ZnCd4S4Se (P1), -1.5% uniaxial strain along [010], other dimensions held by PBEsol -> energy relative to the unstrained structure 1.951 meV/atom, uniaxial stress σ (positive in tension) -1.429 GPa
Ti2Cu3 (P4/nmm), +1.12% shear strain between [100] and [001] by SevenNet-l3i5 (machine-learned potential) -> energy relative to the unstrained structure 0.304 meV/atom, tangential stress 0.630 GPa
C7H5NS5 (#2), under uniaxial strain of -1% in the [100] direction by r2SCAN+D3(BJ) -> energy relative to the unstrained structure 0.216 meV/atom, uniaxial stress σ (positive in tension) -0.526 GPa
Ge3Si2C (#156), under uniaxial strain of +1.5% in the [0001] direction by PET-OMAD-S (machine-learned potential) -> energy relative to the unstrained structure 2.550 meV/atom, uniaxial stress σ (positive in tension) 2.925 GPa
Fe2PtNi9 (#65), uniaxially strained by +3% along [001], zero transverse strain by MACE-MPA-0 (machine-learned potential) -> energy relative to the unstrained structure 8.640 meV/atom, uniaxial stress σ (positive in tension) 7.935 GPa
NdNi4Cu (#65), +0.75% (001) biaxial strain by PET-OMat-S (machine-learned potential) -> energy relative to the unstrained structure 1.173 meV/atom, average in-plane stress (σxx + σyy)/2 (tensile > 0) 1.737 GPa
Ir3CuAl6 (#156), -2% (0001) biaxial strain by MACE-MPA-0 (machine-learned potential) -> energy relative to the unstrained structure 12.37 meV/atom, average in-plane stress (σxx + σyy)/2 (tensile > 0) -6.406 GPa
Pb5Mg2Se2Te5 (#160), +1.5% (0001) biaxial strain by PBEsol -> energy relative to the unstrained structure 2.741 meV/atom, average in-plane stress (σxx + σyy)/2 (tensile > 0) 0.982 GPa
In7P3As3Sb (#44), under +2.25% shear between [100] and [001] by GFN1-xTB (tight binding) -> energy relative to the unstrained structure -3.054 meV/atom, tangential stress 0.379 GPa
chalcopyrite copper thiogallate (#122), -1.2% (110) biaxial strain by PBEsol -> energy relative to the unstrained structure 3.239 meV/atom, average in-plane stress (σxx + σyy)/2 (tensile > 0) -1.987 GPa
Ga6AlN3As4 (Imm2), +1.12% shear strain between [010] and [001] by N12 -> energy relative to the unstrained structure 0.426 meV/atom, tangential stress 0.740 GPa
Bi2Se2Te (#160), +1% (0001) biaxial strain by r2SCAN+D3(BJ) -> energy relative to the unstrained structure 1.514 meV/atom, average in-plane stress (σxx + σyy)/2 (tensile > 0) 0.797 GPa
magnesium metagermanate ilmenite, under uniaxial strain of -1% in the [1-100] direction by rigid-ion Morse (force field) -> energy relative to the unstrained structure 0.952 meV/atom, uniaxial stress σ (positive in tension) -3.109 GPa
Zn6STe5 (#156), +1.5% (10-10) biaxial strain by Stillinger-Weber (force field) -> energy relative to the unstrained structure 3.613 meV/atom, average in-plane stress (σxx + σyy)/2 (tensile > 0) 1.425 GPa
γ-caesium lead triiodide, +1.5% biaxial strain parallel to (001), zero out-of-plane strain by PBEsol -> energy relative to the unstrained structure 1.070 meV/atom, average in-plane stress (σxx + σyy)/2 (tensile > 0) 0.436 GPa
CaC4O4 (I41/amd), -0.8% uniaxial strain along [100] by PBEsol -> energy relative to the unstrained structure 0.405 meV/atom, uniaxial stress σ (positive in tension) -0.944 GPa
ordered Sn0.5Si0.5C3 (#38), uniaxially strained by +2% along [010], zero transverse strain by rev-vdW-DF2 -> energy relative to the unstrained structure 0.328 meV/atom, uniaxial stress σ (positive in tension) 0.471 GPa
NpSO5, sheet, biaxial in-plane strain ε = +3.6% by SevenNet-0+D3(BJ) (machine-learned potential) -> energy relative to the unstrained structure 6.939 meV/atom, average in-plane stress σ2D (+ tensile, − compressive) 1.018 N/m
ordered In0.5Ga0.25Al0.25P (#160), +1.6% (0001) biaxial strain by PET-OMAD-S (machine-learned potential) -> energy relative to the unstrained structure 5.222 meV/atom, average in-plane stress (σxx + σyy)/2 (tensile > 0) 2.243 GPa
Hg3ZnS2Te2 (P3m1), -1.2% biaxial strain in the (0001) plane by Stillinger-Weber (force field) -> energy relative to the unstrained structure 2.083 meV/atom, average in-plane stress (σxx + σyy)/2 (tensile > 0) -1.026 GPa
ordered CsSn0.5Ge0.5I3 (#160), under uniaxial strain of -2% in the [11-20] direction by PET-MAD-S 1.6 (machine-learned potential) (remark: doubtful: the cells may differ in a second way, such as a distortion that only some of them made, so their differences needn't come from the stated change) -> energy relative to the unstrained structure -2.532 meV/atom, uniaxial stress σ (positive in tension) -0.280 GPa
Sc3SnO2 (P63/mmc), +0.75% shear strain between [0001] and [1-100] by MACE-MPA-0 (machine-learned potential) -> energy relative to the unstrained structure 0.160 meV/atom, tangential stress 0.440 GPa
ditantalum pentoxide (#65), under +5.4% shear between [001] and [100] by MACE-MPA-0 (machine-learned potential) -> energy relative to the unstrained structure 8.885 meV/atom, tangential stress 3.697 GPa
ordered CuIn0.5Al0.5O2 (#10), +0.5% (100) biaxial strain by r2SCAN -> energy relative to the unstrained structure 0.345 meV/atom, average in-plane stress (σxx + σyy)/2 (tensile > 0) 1.148 GPa